Simulation summary

sapphire (aluminium oxide), Cu at the Al position (CuAl), defect charge -2, Cu in a relaxed off-site position, scattering by free carriers excluded, 1e20 defects per cm³, at 300 K within the RTA; HSE06 (partly with r2SCAN force constants) + T-matrix and Boltzmann transport (remark: the same calculation in r2SCAN missed its lab check on dopants that give free carriers; the defect's scattering is probably a little low; may not be converged in the phonon mesh); frequency below which phonons contribute 50% of κL 4.5 THz; phonon MFP Λ at κ_cum/κL = 50% 40 nm
Cl atom elimination from RuCl2(CO)4 upon gas-phase electron capture to leave the RuCl(CO)4⁻ anion; r2SCAN-D4//ωB97X-D3(BJ) (remark: not checked against measurements); 0 K thermochemical threshold energy 0.18 eV
rutile TiO2 with 2 Y for Ti and 1 O vacancy in 8 formula units, lowest arrangement found, (101) film clamped to the lattice of MoO2, space group P1, the ideal rutile cell's axes; DFT-PBEsol (remark: the same calculation in PBEsol on the r2SCAN+rVV10 structure missed its lab check); electronic contribution to the permittivity along a 5.20; bb component of the electronic dielectric tensor 5.39; ε^∞_cc 5.89
a-Si3N4 slab terminated by NH2 (4.3 nm⁻²) and NH (4.3 nm⁻²), reaction N-H* + Ru(tmm)(CO)3 → N-Ru(CO)3(tmm·H)* (Ru(tmm)(CO)3 = tricarbonyl(trimethylenemethane)ruthenium) at a full inhibitor layer of trichloro(propyl)silane (bound by Si(nPr)Cl3 + H* → SiC3H7Cl2* + HCl; 2.6 per nm²), simulation cell cross-section 1.16 nm²; rev-vdW-DF2//r2SCAN+rVV10 (remark: not checked against measurements; its edge-sharing tetrahedra may be unusually reactive; one patch of a glass that a learned potential made; the slab has a lower form); reaction energy with the products still adsorbed, referenced to the separated reactants 2.28 eV
the reaction MoO((CH3)3CN)* → MoO* + (CH3)3CN* on Mo(321); r2SCAN+rVV10//rev-vdW-DF2 (remark: the same calculation in rev-vdW-DF2 missed its lab check); forward activation barrier from the adsorbed reactant 0.85 eV
gas-phase dissociative ionization e⁻ + CrO2Me2 → CrO2Me⁺ (rearranged) + CH3 + 2 e⁻; r2SCAN-D4//ωB97X-D3(BJ) (remark: not checked against measurements; the double hybrid and the other functionals disagree); 0 K thermochemical threshold energy 10.71 eV
Ru(0001) slab with an ordered (2×2) overlayer of O adatoms in threefold hcp positions (¼ monolayer), surface Ru atom (bonded to O and 9 Ru, and to S of the adsorbate; 1.1 Å below the adsorbate-free surface's top heavy atom; one of 2 alike) beside reacted SOCl2 (split into OS (on Ru) and 2 × Cl (on Ru)), coverage 0.99 × 10¹⁴ cm⁻²; r2SCAN ΔSCF on r2SCAN+rVV10 geometries (remark: other products may be lower); binding energy of the Ru 3d5/2 photoemission line (zero at the Fermi level, calibrated using one measured line) 280.09 eV; ΔBE(Ru 3d5/2) vs. the substrate peak 0.10 eV; initial-state term of ΔEB(Ru 3d5/2) relative to the substrate line 0.08 eV; Ru 3d5/2 final-state shift vs. the substrate line 0.02 eV
electron-attachment-induced cleavage of vapor-phase RuCl(CO) into neutral Ru(CO) and the atomic chlorine anion; B2GP-PLYP-D3(BJ)//ωB97X-D3(BJ) (remark: not checked against measurements; a ground state's spin is unsure); 0 K thermochemical threshold energy -0.06 eV
cleavage of hydrogen from surface-bound W(OH)F4, with WOF4 and H both staying adsorbed, on tetragonal WSi2(112) terminated by silicon; harmonic transition-state theory on r2SCAN+rVV10//rev-vdW-DF2 (remark: the same calculation in rev-vdW-DF2 missed its lab check on barriers); decadic logarithm of the forward rate coefficient in s⁻¹ at 200 °C -3.3; decadic logarithm of the forward rate coefficient in s⁻¹ at 300 °C -0.4; decadic logarithm of the forward rate coefficient in s⁻¹ at 400 °C 1.7
H-covered Ge(110), reaction H* + H* → H2(g) (recombinative desorption) at two bonded surface atoms (Ge-H and Sn-H), 1.36 nm² cell; RPBE//r2SCAN+rVV10 (remark: not checked against measurements; the surface rearranged as it relaxed); ΔE_rxn (separated products) 0.38 eV; energy of reaction to the adsorbed products (desorption not included) 0.41 eV; E_des (product) -0.03 eV
glassy Ta2O5, reaction Ta-O + HF → Ta-F + H-O of one molecule with one Ta-O bond, at the TS for cleavage of one typical Ta–O bond (length 1.84 Å, Ta–O–Ta angle 145°, Ta center bound to 6 O, departing O to 2 Ta); r2SCAN+rVV10 (remark: a learned potential made the glass; other bonds change too; the attacked bond doesn't fully break; a higher saddle may lie on the way); q_Bader(attacked Ta) 2.95 e; leaving O Bader charge -1.23 e; Bader charge q of the F from the incoming molecule -0.73 e; Bader charge on the transferred H atom 0.68 e
the reaction CNH2* → CNH* + H* on Al/Rh-terminated RhAl(110); harmonic transition-state theory on r2SCAN+rVV10//rev-vdW-DF2 (remark: the same calculation in rev-vdW-DF2 missed its lab check on barriers; a much lower path may exist); decadic logarithm of the forward rate coefficient in s⁻¹ at 200 °C -0.2; decadic logarithm of the forward rate coefficient in s⁻¹ at 300 °C 2.1; decadic logarithm of the forward rate coefficient in s⁻¹ at 400 °C 3.7; common logarithm of the rate constant of the back reaction in s⁻¹ per site, at 300 °C and unit coverages -2.4
reaction of SiH4 with HCl to form SiH3Cl and H2 in the gas phase; CCSD(T)//ωB97X-D3(BJ); reaction enthalpy ΔHr (298 K) -72.7 kJ mol⁻¹
hydroxylated monoclinic ZrO2(-111), with 4.5 bridging OH per nm², reaction O-H* + Ru(tmm)(CO)3 → O-Ru(CO)3(tmm·H)* (Ru(tmm)(CO)3 = tricarbonyl(trimethylenemethane)ruthenium) at a full inhibitor layer of butylphosphonic acid (bound by BuPO3H2 + OH* → PC4H10O3* + H2O; 4.5 per nm²), 1.33 nm² cell; optB88-vdW//r2SCAN+rVV10 (remark: not checked against measurements; a structure isn't fully relaxed; from a constrained structure, not a true saddle; other bonds change too; the reference layer relaxed to a lower form); apparent activation energy relative to the separated reactants 6.58 eV; barrier height measured from the adsorbed state 7.37 eV; ETS(inhibited) − ETS(uninhibited), each at its best site 6.45 eV
the gas-phase dissociative ionization e⁻ + ZnEt2(AsH3) → ZnEt2 + AsH3⁺ + 2 e⁻; r2SCAN-D4//ωB97X-D3(BJ) (remark: not checked against measurements); 0 K thermochemical threshold energy 9.83 eV
peroxide defect formed by hole self-trapping (charge state +2) in a-InGaZnO4 (cooling rate 3 K/ps), on atoms within a few Å of an O site at the VBM, initial O–Zn bond lengths 1.89, 1.94, 1.99 and 2.10 Å; DFT (r2SCAN) (remark: a learned potential made the glass; not checked against measurements, and a related check on crystals missed; a single hole may be bound too weakly; one site in one model; a lower form of another sort isn't counted); (+/2+) CTL below the CBM 0.70 eV; (+/2+) CTL above the VBM 0.64 eV